First-principles data

| Crystal | Space group | Method | Result |
|---|---|---|---|
| C13H11NO5 | P-1 | r²SCAN+rVV10 | 2p orbital population per N atom (occupied states) 3.4; DOS-weighted average of E − E_VBM over occupied N 2p states -7.05 eV |
| triclinic C₆H₉F₆NdO₉ | P1̄, no. 2 | r²SCAN+rVV10 | 2p orbital population per O atom (occupied states) 4.8; DOS-weighted average of E − E_VBM over occupied O 2p states -2.96 eV; 2p orbital population per F atom (occupied states) 5.2; DOS-weighted average of E − E_VBM over occupied F 2p states -4.60 eV |
| monoclinic Zn₂Pd₈Nb | C2/m, no. 12 | r2SCAN | 4d orbital population per Nb atom (occupied states) 3.9; niobium 4d band centre (filled states only, Fermi level at zero) -3.19 eV; 4d orbital population per Pd atom (occupied states) 9.4; palladium 4d band centre (filled states only, Fermi level at zero) -3.00 eV; 3d orbital population per Zn atom (occupied states) 10; zinc 3d band centre (filled states only, Fermi level at zero) -7.21 eV |
| trigonal Pu₂ZnBa₃O₉ | P3̄m1, no. 164 | r²SCAN+U | 5f orbital population per Pu atom (occupied states) 4.7; DOS-weighted average of E − E_VBM over occupied Pu 5f states -1.52 eV; 2p orbital population per O atom (occupied states) 4.9; DOS-weighted average of E − E_VBM over occupied O 2p states -2.14 eV |
| Ti2Mn2Fe2GeSi | P-4m2 | r2SCAN | 3d orbital population per Ti atom (occupied states) 3.1; titanium 3d band centre (filled states only, Fermi level at zero) -2.20 eV; 3d orbital population per Mn atom (occupied states) 5.8; manganese 3d band centre (filled states only, Fermi level at zero) -2.97 eV; 3d orbital population per Fe atom (occupied states) 6.8; iron 3d band centre (filled states only, Fermi level at zero) -2.62 eV |
| Sm2CoPdO6 | P21/c | r²SCAN+U | 2p orbital population per O atom (occupied states) 4.9; DOS-weighted average of E − E_VBM over occupied O 2p states -2.99 eV |
| rhombohedral Bi₃CeNa₃Se₈ | R3̄m, no. 166 | r²SCAN+rVV10 | 4p orbital population per Se atom (occupied states) 4.7; DOS-weighted average of E − E_VBM over occupied Se 4p states -1.57 eV |
| trigonal MnMg₅Sb₄ | P3m1, no. 156 | r²SCAN+rVV10 | 3d orbital population per Mn atom (occupied states) 5.4; DOS-weighted average of E − E_VBM over occupied Mn 3d states -3.46 eV; 5s orbital population per Sb atom (occupied states) 1.8; DOS-weighted average of E − E_VBM over occupied Sb 5s states -9.34 eV; 5p orbital population per Sb atom (occupied states) 4.8; DOS-weighted average of E − E_VBM over occupied Sb 5p states -2.40 eV |
| NiSO3·6H2O | R3 | r²SCAN+U+rVV10 | 3d orbital population per Ni atom (occupied states) 8.2; DOS-weighted average of E − E_VBM over occupied Ni 3d states -2.39 eV; 1s orbital population per H atom (occupied states) 0.4; DOS-weighted average of E − E_VBM over occupied H 1s states -7.48 eV; 3p orbital population per S atom (occupied states) 2.1; DOS-weighted average of E − E_VBM over occupied S 3p states -4.73 eV |
| tetragonal SnCs₂I₂Cl₄ | I4/mmm, no. 139 | r²SCAN+rVV10 | 5p orbital population per Cs atom (occupied states) 6.0; DOS-weighted average of E − E_VBM over occupied Cs 5p states -6.87 eV; 5s orbital population per Sn atom (occupied states) 1.1; DOS-weighted average of E − E_VBM over occupied Sn 5s states -7.81 eV; 5p orbital population per Sn atom (occupied states) 1.9; 5p orbital population per I atom (occupied states) 5.3 |
| hexagonal Al₁₂Pd₇Ba₂ | P6̄, no. 174 | r2SCAN | 5p orbital population per Ba atom (occupied states) 5.9; barium 5p band centre (filled states only, Fermi level at zero) -13.15 eV; 4d orbital population per Pd atom (occupied states) 9.3; palladium 4d band centre (filled states only, Fermi level at zero) -3.90 eV; 3p orbital population per Al atom (occupied states) 2.2; aluminum 3p band centre (filled states only, Fermi level at zero) -3.42 eV |
| monoclinic tridymite (SiO₂) | Cc, no. 9 | r2SCAN | 3p orbital population per Si atom (occupied states) 0.9; DOS-weighted average of E − E_VBM over occupied Si 3p states -4.59 eV; 2p orbital population per O atom (occupied states) 5.2; DOS-weighted average of E − E_VBM over occupied O 2p states -2.71 eV |
| tetragonal ScY₁₅La₄ | P4/mmm, no. 123 | r2SCAN | 3d orbital population per Sc atom (occupied states) 1.7; scandium 3d band centre (filled states only, Fermi level at zero) -0.71 eV |
| orthorhombic Pt₂YGe | Cmcm, no. 63 | r2SCAN | 4p orbital population per Ge atom (occupied states) 2.9; germanium 4p band centre (filled states only, Fermi level at zero) -4.27 eV |
| triclinic C₁₆H₁₃IOSe | P1̄, no. 2 | r²SCAN+rVV10 | 2p orbital population per C atom (occupied states) 2.8; DOS-weighted average of E − E_VBM over occupied C 2p states -5.09 eV; 1s orbital population per H atom (occupied states) 0.7; DOS-weighted average of E − E_VBM over occupied H 1s states -5.89 eV; 2p orbital population per O atom (occupied states) 4.2; DOS-weighted average of E − E_VBM over occupied O 2p states -5.04 eV |
| Sc8Ga2Al | Immm | r2SCAN | 3p orbital population per Al atom (occupied states) 2.9; aluminum 3p band centre (filled states only, Fermi level at zero) -1.88 eV |
| C19H15N2P | P-1 | r²SCAN+rVV10 | 2p orbital population per C atom (occupied states) 2.9; DOS-weighted average of E − E_VBM over occupied C 2p states -4.96 eV; 1s orbital population per H atom (occupied states) 0.7; DOS-weighted average of E − E_VBM over occupied H 1s states -6.11 eV; 3p orbital population per P atom (occupied states) 2.6; DOS-weighted average of E − E_VBM over occupied P 3p states -3.16 eV |
| orthorhombic Ga₅Pt₃Ca₂ | Ibam, no. 72 | r2SCAN | 5d orbital population per Pt atom (occupied states) 9.0; platinum 5d band centre (filled states only, Fermi level at zero) -3.74 eV; 4s orbital population per Ga atom (occupied states) 1.2; gallium 4s band centre (filled states only, Fermi level at zero) -6.67 eV; 4p orbital population per Ga atom (occupied states) 2.4; gallium 4p band centre (filled states only, Fermi level at zero) -3.37 eV |
| triclinic K₄H₅PO₁₆S₃ | P1, no. 1 | r2SCAN | 3p orbital population per S atom (occupied states) 1.3; DOS-weighted average of E − E_VBM over occupied S 3p states -5.80 eV; 2p orbital population per O atom (occupied states) 4.9; DOS-weighted average of E − E_VBM over occupied O 2p states -2.87 eV |
| tetragonal MgCa₂Ge₂ | P4/mbm, no. 127 | r2SCAN | 4s orbital population per Ge atom (occupied states) 1.7; germanium 4s band centre (filled states only, Fermi level at zero) -8.13 eV; 4p orbital population per Ge atom (occupied states) 3.8; germanium 4p band centre (filled states only, Fermi level at zero) -1.97 eV |
| tetragonal Pt₉Cr₂Mg | P4/mmm, no. 123 | r2SCAN | 3d orbital population per Cr atom (occupied states) 4.9; chromium 3d band centre (filled states only, Fermi level at zero) -2.07 eV; 5d orbital population per Pt atom (occupied states) 9.0; platinum 5d band centre (filled states only, Fermi level at zero) -3.56 eV |
| trigonal Pd₂IrSb₆ | P3̄1m, no. 162 | r2SCAN | 5p orbital population per Sb atom (occupied states) 3.2; antimony 5p band centre (filled states only, Fermi level at zero) -3.19 eV |
| La2AuSe | Cmcm | r²SCAN+rVV10 | 5d orbital population per La atom (occupied states) 2.2; lanthanum 5d band centre (filled states only, Fermi level at zero) -2.60 eV; 4f orbital population per La atom (occupied states) 0.2; lanthanum 4f band centre (filled states only, Fermi level at zero) -2.42 eV; 5d orbital population per Au atom (occupied states) 9.5; gold 5d band centre (filled states only, Fermi level at zero) -5.03 eV |
| orthorhombic GaCo₃Pr₃ | Cmcm, no. 63 | r2SCAN | 5d orbital population per Pr atom (occupied states) 2.3; praseodymium 5d band centre (filled states only, Fermi level at zero) -1.84 eV; 3d orbital population per Co atom (occupied states) 7.8; cobalt 3d band centre (filled states only, Fermi level at zero) -2.15 eV; 4s orbital population per Ga atom (occupied states) 1.2; gallium 4s band centre (filled states only, Fermi level at zero) -6.77 eV |
| TaNb5Ru4 | C2/m | r2SCAN | 5d orbital population per Ta atom (occupied states) 3.7; tantalum 5d band centre (filled states only, Fermi level at zero) -3.26 eV; 4d orbital population per Nb atom (occupied states) 4.1; niobium 4d band centre (filled states only, Fermi level at zero) -3.07 eV; 4d orbital population per Ru atom (occupied states) 7.2; ruthenium 4d band centre (filled states only, Fermi level at zero) -3.50 eV |
| cubic Ga₁₆Ru₇Hf₆ | Fm3̄m, no. 225 | r2SCAN | 5d orbital population per Hf atom (occupied states) 3.1; hafnium 5d band centre (filled states only, Fermi level at zero) -2.59 eV; 4d orbital population per Ru atom (occupied states) 7.5; ruthenium 4d band centre (filled states only, Fermi level at zero) -2.50 eV; 4s orbital population per Ga atom (occupied states) 1.0; gallium 4s band centre (filled states only, Fermi level at zero) -7.45 eV |
| orthorhombic YSb₂ | Cmce, no. 64 | r²SCAN+rVV10 | 4d orbital population per Y atom (occupied states) 2.1; yttrium 4d band centre (filled states only, Fermi level at zero) -2.43 eV; 5s orbital population per Sb atom (occupied states) 1.6; antimony 5s band centre (filled states only, Fermi level at zero) -9.20 eV; 5p orbital population per Sb atom (occupied states) 3.5; antimony 5p band centre (filled states only, Fermi level at zero) -2.61 eV |
| monoclinic Sn₃Pt₂Ca₂ | C2/m, no. 12 | r2SCAN | 5d orbital population per Pt atom (occupied states) 9.2; platinum 5d band centre (filled states only, Fermi level at zero) -3.57 eV; 5s orbital population per Sn atom (occupied states) 1.5; tin 5s band centre (filled states only, Fermi level at zero) -7.71 eV; 5p orbital population per Sn atom (occupied states) 3.0; tin 5p band centre (filled states only, Fermi level at zero) -3.31 eV |
| Ti2Mo4Ga3C3 | C2/c | r2SCAN | 4p orbital population per Ga atom (occupied states) 2.2; gallium 4p band centre (filled states only, Fermi level at zero) -3.37 eV; 2p orbital population per C atom (occupied states) 3.1; carbon 2p band centre (filled states only, Fermi level at zero) -5.17 eV |
| rhombohedral Rb₈OBr₃Cl₃ | R3̄m, no. 166 | r²SCAN+rVV10 | 3p orbital population per Cl atom (occupied states) 5.8; DOS-weighted average of E − E_VBM over occupied Cl 3p states -3.44 eV |
| monoclinic VScMgO₄ | C2/m, no. 12 | r²SCAN+U | 3d orbital population per Sc atom (occupied states) 1.2; DOS-weighted average of E − E_VBM over occupied Sc 3d states -4.36 eV; 3d orbital population per V atom (occupied states) 3.1; DOS-weighted average of E − E_VBM over occupied V 3d states -2.25 eV; 2p orbital population per O atom (occupied states) 5.1; DOS-weighted average of E − E_VBM over occupied O 2p states -3.95 eV |
| La2BiSb4 | P-4m2 | r²SCAN+rVV10 | 5d orbital population per La atom (occupied states) 2.2; 4f orbital population per La atom (occupied states) 0.2; lanthanum 4f band centre (filled states only, Fermi level at zero) -1.68 eV; 6s orbital population per Bi atom (occupied states) 1.9; bismuth 6s band centre (filled states only, Fermi level at zero) -11.26 eV; 6p orbital population per Bi atom (occupied states) 2.9 |